DFT results

Y$_6$Ga$_2$Al (space group P-62m, no. 189) | r2SCAN+SOC | density of states within about 0.4 eV of the Fermi energy 1.135 states/eV per atom
La$_6$Au$_3$CdCu$_{11}$Sn$_9$ (space group C222, no. 21) | GGA-PBEsol | density of states within about 0.4 eV of the Fermi energy 0.443 states/eV per atom
Ca$_2$PtPd$_3$Ga$_4$ (space group P-4m2, no. 115), neutral Ga on the Pd site (GaPd) (4-fold site), 30-site supercell | r2SCAN meta-GGA | density of states within about 0.4 eV of the Fermi energy 0.449 states/eV per atom
Ba2Au3CuAs4 (space group C222), Ge substituting for As (site 3 of 3), 1 in 12 | r2SCAN meta-GGA | density of states within about 0.4 eV of the Fermi energy 0.351 states/eV per atom
Ti$_2$Ni$_3$Si$_4$ (space group P-3m1, no. 164), Ta substitutional on Ti (TaTi), sublattice concentration 1/8 | r2SCAN+SOC | density of states within about 0.4 eV of the Fermi energy 0.373 states/eV per atom
MoPt$_3$ (space group P4/mmm, no. 123), Re substitutional on Mo (ReMo), sublattice concentration 1/9 | vdW-DF-C09 | density of states within about 0.4 eV of the Fermi energy 0.816 states/eV per atom
D019 MoCo$_3$ (space group P6$_3$/mmc, no. 194) | HISS | density of states within about 0.4 eV of the Fermi energy 0.506 states/eV per atom | spin polarisation near the Fermi level -1.15 % | largest local spin magnetic moment μ$_{spin}$ 2.066 μB
ZrNbRu$_2$ (space group P4/mmm, no. 123), neutral Nb on the Ru site (NbRu), 32-site supercell | DFT-LDA | density of states within about 0.4 eV of the Fermi energy 0.826 states/eV per atom
La6RhSb2 (space group P31m) | r2SCAN+D3(BJ)-ATM | density of states within about 0.4 eV of the Fermi energy 1.158 states/eV per atom
LaCo2BP (space group I4mm), neutral La vacancy, 25-atom cell | HSE06 hybrid DFT | density of states within about 0.4 eV of the Fermi energy 0.312 states/eV per atom
YRhAl5 (space group P4/mmm), neutral He interstitial, 56-atom cell | r2SCAN+rVV10+SOC (remark: doubtful) | density of states within about 0.4 eV of the Fermi energy 0.226 states/eV per atom
Ba$_3$TaSn$_2$O$_9$ (space group P4/mmm, no. 123), neutral Ba interstitial (Ba$_\text{i}$), 30-site supercell | r2SCAN+D3(BJ) | density of states within about 0.4 eV of the Fermi energy 0.209 states/eV per atom
Pd$_7$ZnAs$_2$Te$_2$ (space group I4/mmm, no. 139), neutral Te on the As site (TeAs), 24-site supercell | GGA-PBEsol | density of states within about 0.4 eV of the Fermi energy 0.406 states/eV per atom
Fe$_2$CoPt$_3$ (space group P4/mmm, no. 123) | r2SCAN+rVV10 | density of states within about 0.4 eV of the Fermi energy 0.681 states/eV per atom | spin polarisation near the Fermi level -57.77 % | largest local spin magnetic moment μ$_{spin}$ 3.230 μB
tetragonal U$_3$Si | LDA+SOC | density of states within about 0.4 eV of the Fermi energy 2.171 states/eV per atom
W$_2$Fe$_3$Si (space group P6$_3$/mmc, no. 194), Hf substitutional on W (HfW), 25% Hf-doped | v2-sregTM | density of states within about 0.4 eV of the Fermi energy 0.860 states/eV per atom | spin polarisation near the Fermi level -14.89 % | total spin magnetic moment of the cell 9.442 μB | largest local spin magnetic moment μ$_{spin}$ 1.636 μB
Zn$_2$AlTe$_4$ (space group P-42m, no. 111), Cd substitutional on Al (CdAl), sublattice concentration 1/4 | DFT-LDA | density of states within about 0.4 eV of the Fermi energy 0.600 states/eV per atom
Y$_2$PtAl$_6$Ge$_4$ (space group R-3m, no. 166) | r2SCAN+rVV10 | density of states within about 0.4 eV of the Fermi energy 0.211 states/eV per atom
ordered MoSi$_{0.5}$Ge$_{1.5}$ (space group Cm, no. 8), neutral Ge vacancy (VGe) (next to 5 Ge and 5 Mo), 36-site supercell | DFT-LDA | density of states within about 0.4 eV of the Fermi energy 0.381 states/eV per atom
Ir$_2$Cu$_3$Al$_5$ (space group C2/m, no. 12), neutral Ir interstitial (Ir$_\text{i}$), 30-site supercell | DFT-LDA | density of states within about 0.4 eV of the Fermi energy 0.325 states/eV per atom
Sc$_2$TiGa$_9$ (space group P4/mmm, no. 123), neutral Ti on the Ga site (TiGa) (site 3 of 4), 24-site supercell | HSE06 hybrid DFT | density of states within about 0.4 eV of the Fermi energy 0.356 states/eV per atom
KCd4As3 (space group R-3m) | MS-PBEl | density of states within about 0.4 eV of the Fermi energy 0.074 states/eV per atom
La5GeSe4 (space group I4/m), neutral H interstitial, 30-atom cell | DFT-LDA | density of states within about 0.4 eV of the Fermi energy 0.416 states/eV per atom
HfTaSe$_2$Te$_2$ (space group P-1, no. 2), neutral Te on the Se site (TeSe) (next to 2 Hf and 1 Ta), 24-site supercell | optPBE-vdW | density of states within about 0.4 eV of the Fermi energy 0.484 states/eV per atom
LaAg3Al2 (space group P6/mmm), Pb substituting for Al, 1 in 12 | r2SCAN+SOC | density of states within about 0.4 eV of the Fermi energy 0.537 states/eV per atom
ordered Hf$_{0.25}$Zr$_{0.5}$Ti$_{0.25}$Si$_2$ (space group Amm2, no. 38), Ta substitutional on Zr (TaZr), sublattice concentration 1/8 | r2SCAN+SOC | density of states within about 0.4 eV of the Fermi energy 0.283 states/eV per atom
ZrPd$_2$ (space group I4/mmm, no. 139) | HSE06 hybrid DFT | density of states within about 0.4 eV of the Fermi energy 0.437 states/eV per atom
ZrTi$_5$C$_6$ (space group C2/m, no. 12), B substitutional on C (BC) (site 1 of 2), sublattice concentration 1/18 | HSE06 hybrid DFT | density of states within about 0.4 eV of the Fermi energy 0.128 states/eV per atom
Sc$_4$AgCu$_2$Zn (space group R-3m, no. 166), neutral Zn on the Ag site (ZnAg), 32-site supercell | HSE06 hybrid DFT | density of states within about 0.4 eV of the Fermi energy 0.562 states/eV per atom
HfNbNiGe2 (space group C2/m), Al substituting for Ni, 1 in 6 | r2SCAN meta-GGA | density of states within about 0.4 eV of the Fermi energy 0.410 states/eV per atom
CsSnSb (space group C2/m, no. 12), neutral Cs vacancy (VCs), 36-site supercell | DFT-LDA | density of states within about 0.4 eV of the Fermi energy 0.261 states/eV per atom
milotaite (PdSbSe) | GGA-PBEsol | density of states within about 0.4 eV of the Fermi energy 0.406 states/eV per atom